Simulation summary

The (100) surface of Al2PAs (Pmn2_1) (9.8 Å thick layer) was studied in r²SCAN+rVV10, where its electron affinity (EA) equals 3.81 eV.
The point defect As_P in a sheet of RhPCl2 (substituted fraction x = 1/9) was studied in MS1 (remark: doubtful), where its electron affinity (EA) equals 4.81 eV.
Within r²SCAN+SOC, the (010) surface of Ba2CN2Br2 (C2/m) (4.6 Å film) is found to have an electron affinity (EA) of 1.53 eV.
The (010) surface of Pb4SnSSe4 (C2/m) (8.5 Å thick layer) was studied in DFT (PBEsol), where its electron affinity (EA) equals 3.66 eV.
Within r2SCAN meta-GGA, the (001) surface of SrCa2Te3 (Immm) (13.6 Å film) is found to have an electron affinity (EA) of 2.90 eV.
The (010) surface of CsHgFCl2 (P2_1/m) (11.2 Å thick layer) was studied in MS-B86bl, where its electron affinity (EA) equals 3.11 eV.
Within rVV10, a sheet of HgGaTeI (P3m1) (2 layers) (remark: doubtful) is found to have an electron affinity (EA) of 4.32 eV.
The (100) surface of HfZrSn2S8 (I-4m2) (8.3 Å film) was studied in HSE06 hybrid DFT, where its electron affinity (EA) equals 5.18 eV.
The (100) surface of Cs3H2F (I4/mmm) (8.7 Å thick layer) was studied in HSEsol, where its electron affinity (EA) equals 0.68 eV.
Within r2SCAN meta-GGA, the (11-20) surface of In3GaAsSb3 (R3m) (11.2 Å thick layer) is found to have an electron affinity (EA) of 4.07 eV.
Within HSE06 hybrid DFT, the (11-20) surface of lanthanum fluoride selenide (P6_3/mmc) (8.4 Å thick layer) is found to have an electron affinity (EA) of 2.52 eV.
The (010) surface of orthorhombic bismuth vanadate (17.8 Å thick layer) was studied in HSE06 hybrid DFT, where its electron affinity (EA) equals 4.36 eV.
The (010) surface of Fr2Zn2Te3 (C2/m) (11.2 Å thick layer) was studied in mBEEF (remark: doubtful: the cell's symmetry or starting geometry may have kept it from a lower structure), where its electron affinity (EA) equals 2.48 eV.
Within HSE06 hybrid DFT, the (010) surface of InGa3N2Sb2 (Cm) (7.6 Å thick layer) is found to have an electron affinity (EA) of 3.84 eV.
Within r²SCAN+rVV10, a 2D sheet of BiRhBr6 (C2) (1-layer slab) is found to have an electron affinity (EA) of 4.78 eV.
Within MVS, a 2D sheet of cadmium bromide (R-3m) (N = 4 layers) is found to have an electron affinity (EA) of 3.60 eV.
Within r2SCAN meta-GGA, the (001) surface of ScAgTe2 (P-42_1m) (4.6 Å thick layer) is found to have an electron affinity (EA) of 4.04 eV.
The (10-10) surface of CdHgS2 (R-3m) (5.9 Å thick layer) was studied in r2SCAN meta-GGA, where its electron affinity (EA) equals 4.02 eV.
Within DFT (PBEsol), the (010) surface of CaYO4 (Cm) (7.5 Å film) is found to have an electron affinity (EA) of 5.01 eV.
Within PBEsol+D3(BJ), the (11-20) surface of InAl4P4As (R3m) (7.9 Å thick layer) is found to have an electron affinity (EA) of 4.17 eV.
Within vdW-DF-cx, the (110) surface of KNa2Sb (Fm-3m) (10.9 Å film) is found to have an electron affinity (EA) of 2.03 eV. Measurements on KNa2Sb (cubic, Fm-3m) find an electron affinity of 1 eV (p-type).
The (001) surface of MgRuO4 (P2_1/c) (5.0 Å thick layer) was studied in HSE12s (remark: doubtful: this k-mesh is coarse for a metal), where its electron affinity (EA) equals 5.32 eV.
The (010) surface of K2SrCd2O4 (C2/m) (7.4 Å thick layer) was studied in DFT (PBEsol), where its electron affinity (EA) equals 2.39 eV.
The (11-20) surface of Al5P2Sb3 (R3m) (4.2 Å thick layer) was studied in r2SCAN meta-GGA, where its electron affinity (EA) equals 3.63 eV.